Calculated properties

compound	method	remark	result
amorphous As30S70	r2SCAN+rVV10	a learned potential made the glass	density 2.78 g cm⁻³
a-Co<sub>82</sub>B<sub>12</sub>Si<sub>6</sub>	r²SCAN	a learned potential made the glass	density 8.298 g cm⁻³; average CN 12.175; bond length averaged over all bonds 2.438 Å; formation energy E<sub>f</sub> 0.027 eV per atom
melt-quenched amorphous As<sub>10</sub>S<sub>30</sub>Se<sub>60</sub>	r2SCAN+rVV10	a learned potential made the glass	density 3.611 g cm⁻³; elastic modulus (E) 11.964 GPa; average CN 2.103; bond length averaged over all bonds 2.295 Å; formation energy E<sub>f</sub> 0.071 eV per atom
melt-quenched amorphous In<sub>0.63</sub>Ga<sub>0.27</sub>Zn<sub>0.1</sub>O<sub>1.45</sub>	r2SCAN+rVV10	a learned potential made the glass	density 6.42 g cm⁻³